Simulation summary

compound & case & theory & remark & thermochemical reaction threshold ΔE(0 K) [eV] \\
\hline
gas-phase ion-pair formation e⁻ + C2H3F → CH2=CF⁺ + H⁻ + e⁻ & parent molecule: fluoroethylene & ωB97M-V//ωB97X-D3(BJ) & not checked against measurements & 12.67 \\
gas-phase ion-pair formation e⁻ + ZrCl3(NMe2) → ZrCl3⁻ + NMe2⁺ + e⁻ & - & B2GP-PLYP-D3(BJ)//ωB97X-D3(BJ) & not checked against measurements; a ground state's spin is unsure; spin-contaminated; the ion is taken intact, though it has a lower isomer & 11.51 \\
electron-induced dipolar dissociation of gaseous CH2Cl into Cl⁻ and CH2⁺ & - & ωB97M-V//ωB97X-D3(BJ) & not checked against measurements & 10.79 \\
the gas-phase ion-pair formation e⁻ + LaCl2I → LaCl2⁺ + I⁻ + e⁻ & - & r2SCAN-D4//ωB97X-D3(BJ) & not checked against measurements & 6.75 \\
the gas-phase ion-pair formation e⁻ + Mo(CO)3(PH3) → Mo(CO)2(PH3)⁻ + CO⁺ + e⁻ & - & PBE0-D3(BJ)//ωB97X-D3(BJ) & not checked against measurements & 15.07 \\
gas-phase dissociative ionization e⁻ + YCl3(NHMe2) → YCl2(NHMe2) + Cl⁺ + 2 e⁻ & - & r2SCAN-D4//ωB97X-D3(BJ) & not checked against measurements & 18.72 \\
the gas-phase dissociative electron attachment e⁻ + AlH2(NHtBu) → AlH(NHtBu) + H⁻ & - & B2GP-PLYP-D3(BJ)//ωB97X-D3(BJ) & not checked against measurements & 3.04 \\
gas-phase dissociative ionization e⁻ + Si(vinyl)F → SiF⁺ + C2H3 + 2 e⁻ & - & ωB97M-V//ωB97X-D3(BJ) & not checked against measurements & 10.88 \\
the gas-phase dissociative electron attachment e⁻ + MoO2F → MoO2 + F⁻ & - & PBE0-D3(BJ)//ωB97X-D3(BJ) & not checked against measurements & 2.52 \\
the gas-phase dissociative electron attachment e⁻ + MnO2F → MnO2 + F⁻ & - & B2GP-PLYP-D3(BJ)//ωB97X-D3(BJ) & not checked against measurements; a ground state's spin is unsure; spin-contaminated & 1.39 \\
gas-phase dissociative ionization e⁻ + TiCpMe3 → TiMe3⁺ + Cp + 2 e⁻ & - & PBE0-D3(BJ)//ωB97X-D3(BJ) & not checked against measurements & 10.56 \\
gas-phase dissociative ionization e⁻ + SiCpMe → SiCp + CH3⁺ + 2 e⁻ & - & B2GP-PLYP-D3(BJ)//ωB97X-D3(BJ) & not checked against measurements & 12.68 \\